First-principles data

Compound  Symmetry  Case  experimental value  Method  Remark  Result
rhombohedral K2PPb3  R-3m, No. 166  -  -  WC  doubtful  electronic density of states near the Fermi level (within about 0.4 eV) 0.420 states/eV per atom
Sn2S3Te  Ima2  -  -  HSE  -  calculated energy gap between occupied and unoccupied states 0.052 eV
orthorhombic Ag5I2PS4  Amm2, No. 38  -  -  HSE06@PBE  -  calculated electronic band gap 2.15 eV
Ru3Rh  Pmmn  (010) surface, 6.5 Å film  -  GGA-PBE  -  surface energy 2.48 J/m^2
orthorhombic ordered Ge0.5Si0.5O2  C2221, No. 20  (110) slab, d_slab = 5.1 Å  -  HSE  -  ionization energy 9.77 eV
monoclinic Ag2Au  C2/c, No. 15  -  -  r²SCAN  -  atomic volume 17.4 Å³/atom
2H-S2Sn  P-3m1, No. 164  two-dimensional crystal, 2-layer slab  bulk S2Sn (CdI2 type (C6), P-3m1): smallest direct gap 2.88 eV (direct transition, optical absorption)  HSE06@PBE  -  calculated lowest direct bandgap 2.556 eV
NiAs-type CrTe  -  (10-10) slab, d_slab = 7.0 Å  -  GGA-PBEsol  -  net spin moment 1.83 Bohr magnetons per atom
vacancy-ordered double perovskite Cs2PbCl6  Fm-3m  -  -  r²SCAN+D3(BJ)  doubtful: it includes the strain energy of another functional's geometry  formation energy from the elements -1.67 eV atom⁻¹
FeB-type SiTi  -  -  formation enthalpy -39.2 kcal/mol, or -0.85 eV/atom (298 K)  BLYP  -  formation energy from the elements -0.56 eV atom⁻¹
monoclinic BiSbSeTe2  P2/m, No. 10  two-dimensional crystal, 1 layer thick  -  r²SCAN  -  electron affinity χ 4.37 eV
tetragonal NbO4Ti  I-4m2, No. 119  (100) slab, d_slab = 5.9 Å  -  SevenNet-0 (machine-learned potential)  -  surface energy 0.65 J/m^2
monoclinic InSbSe3  C2/m, No. 12  two-dimensional crystal, 2-layer slab  bulk InSbSe3 (α, orthorhombic): band gap 1.1 eV  revPBE+D3(BJ)  -  calculated electronic band gap 0.00 eV
tetragonal Hf2Ni2Sn  P4/mbm, No. 127  -  -  BLYP  -  electronic density of states near the Fermi level (within about 0.4 eV) 0.479 states/eV per atom
orthorhombic GeO12Si4Sn  C222, No. 21  -  -  GGA-PBE  doubtful: it includes the strain energy of another functional's geometry  formation energy from the elements -2.23 eV atom⁻¹
monoclinic O8ScTa2Y  P2, No. 3  -  -  GGA-PBEsol  -  atomic volume 12.1 Å³/atom
rhombohedral CdPbTe2  R-3m, No. 166  neutral Pb-on-Te antisite defect (Pb_Te), periodic cell with 28 atoms  -  revTPSS  -  electronic density of states near the Fermi level (within about 0.4 eV) 0.251 states/eV per atom
TiGe2O6  C2  -  -  LDA+U  -  enthalpy of mixing ΔH_mix from the P3121 end members GeO2 and TiO2 -5.462 meV per atom
orthorhombic ordered Sn0.5Si0.5O2  Pmn21, No. 31  (100) slab, d_slab = 7.5 Å  -  GGA-PBE  doubtful: the cell's symmetry or starting geometry may have kept it from a lower structure  average nearest-neighbor distance 1.837 Å; slab thickness d between the centres of the outermost atoms 6.758 Å; minimum distance between any two atoms 1.638 Å
InGaO3  R3c  Al substituting for Ga, 1 in 8  -  GGA-PBEsol  -  cell parameter a 5.253 Å; cell length c 13.76 Å; average of the 6 shortest interatomic distances from the doping site 1.959 Å; volumetric strain based on volume per atom -0.872 %
rhombohedral ordered InP0.5As0.5  R3m, No. 160  Pb substituting for In (Pb_In) (next to 1 As and 3 P), 1/14 substitution  -  PBEsol+D3(BJ)  doubtful  M_tot per cell 0.221 Bohr magnetons; maximum local spin moment 0.015 Bohr magnetons
MgNi2Ga  Fm-3m  (110) surface, 8.3 Å film  -  r²SCAN  -  vacuum work function 4.30 eV
tetragonal O2Sn  P42/nmc, No. 137  neutral Sn interstitial (Sn_i), periodic cell with 24 atoms  O2Sn (P42/mnm): band gap 3.5 eV (n-type electrode)  PW91  -  calculated max. energy gap near EF 0.244 eV; calculated energy gap between occupied and unoccupied states 0.000 eV
orthorhombic Al6CuRu5  Cmmm, No. 65  -  -  WC  -  electronic density of states near the Fermi level (within about 0.4 eV) 0.489 states/eV per atom